[hybrid DFT (HSE06)] rutile (TiO2), Fe_Ti defect, charge -1, spin 5/2, about D2h symmetry, nucleus: Ti with 6 O at 1.92 to 2.00 Å, 2.96 Å from the atom with the most spin, mean of 2 alike (remark: hardly checked against measurements for such a metal): ⁴⁷Ti Fermi contact term a_iso = -0.50 MHz, axial component of the ⁴⁷Ti hyperfine tensor, (A∥ − a_iso)/2 = -0.17 MHz
[r2SCAN on HSE06 geometries] HfO2 [Pca21], N on O's site next to Ti on Hf's site, charge 0, spin 1/2, on the O site with 3 Hf at a mean 2.10 Å, about C1 symmetry, nucleus: Ti with 1 N at 1.94 Å and 6 O at 2.03 to 2.28 Å, part of the defect, 1.94 Å from the atom with the most spin (remark: transition-metal guests' couplings missed their lab check; this charge is never the stable one; the electron may be partly the host's own; in a test radical the isotropic part was over 25% off the all-electron value): ⁴⁷Ti Fermi contact term a_iso = 6.77 MHz, axial component of the ⁴⁷Ti hyperfine tensor, (A∥ − a_iso)/2 = 0.33 MHz
[DD-PBE0 on HSE06 geometries] AlN, Ti_Al–Ca_Al pair, charge +1, spin 1/2, about C1 symmetry, nucleus: Ti with 4 N at 1.85 to 1.93 Å, part of the defect, 4.76 Å from the atom with the most spin (remark: transition-metal guests' couplings missed their lab check): ⁴⁷Ti Fermi contact term a_iso = 0.06 MHz, axial component of the ⁴⁷Ti hyperfine tensor, (A∥ − a_iso)/2 = -0.04 MHz
[PBEsol on HSE06 geometries] HfZrO4 [Pc], F on O's site next to Ti on Hf's site, polar orthorhombic phase, Hf and Zr in alternate (001) planes, charge +2, spin 1/2, on the O site with 1 Hf and 2 Zr at a mean 2.11 Å, about C1 symmetry, nucleus: Ti with 6 O at 1.88 to 2.11 Å and 1 F at 2.44 Å, part of the defect, 2.1 Å from the atom with the most spin (remark: transition-metal guests' couplings missed their lab check; much of the isotropic part may be the PAW potential's error; the orbital term is left out, and may be large): ⁴⁷Ti Fermi contact term a_iso = 3.56 MHz
[r2SCAN on HSE06 geometries] m-ZrO2, Ti_Zr–N_O pair, charge +2, spin 1/2, on the O site with 3 Zr at a mean 2.09 Å, about C1 symmetry, nucleus: Ti with 6 O at 1.92 to 2.28 Å and 1 N at 2.02 Å, part of the defect, 2.02 Å from the atom with the most spin (remark: transition-metal guests' couplings missed their lab check; much of the isotropic part may be the PAW potential's error; the orbital term is left out, and may be large; in a test radical the isotropic part was over 25% off the all-electron value): ⁴⁷Ti Fermi contact term a_iso = 3.34 MHz
[r2SCAN on HSE06 geometries] MgO, Ti_Mg–Li_Mg pair, charge 0, spin 1/2, about Cs symmetry, nucleus: Ti with 6 O at 1.97 to 2.13 Å, part of the defect and with the most spin (remark: transition-metal guests' couplings missed their lab check; much of the isotropic part may be the PAW potential's error; the orbital term is left out, and may be large; in a test radical the isotropic part was over 25% off the all-electron value): ⁴⁷Ti Fermi contact term a_iso = 27.3 MHz
[r2SCAN on HSE06 geometries] 4H-SiC [P63mc], Ti_Si–Si_C pair, 4H polytype, charge -1, spin 1/2, on the quasi-cubic site of C and the quasi-cubic site of Si, about Cs symmetry, nucleus: Ti with 4 C at 1.98 to 2.36 Å and 3 Si at 2.35 to 2.64 Å, part of the defect and with the most spin (remark: transition-metal guests' couplings missed their lab check; a mean over unlike nuclei or directions; much of the isotropic part may be the PAW potential's error; the orbital term is left out, and may be large; in a test radical the isotropic part was over 25% off the all-electron value): ⁴⁷Ti Fermi contact term a_iso = 6.99 MHz
[r2SCAN on HSE06 geometries] zircon-type HfSiO4, Ti_Hf–B_Si pair, charge 0, spin 1/2, about Cs symmetry, nucleus: Ti with 8 O at 1.98 to 2.28 Å, part of the defect, 2.03 Å from the atom with the most spin (remark: transition-metal guests' couplings missed their lab check; a lower, rearranged state exists; much of the isotropic part may be the PAW potential's error; the orbital term is left out, and may be large; in a test radical the isotropic part was over 25% off the all-electron value): ⁴⁷Ti Fermi contact term a_iso = 5.72 MHz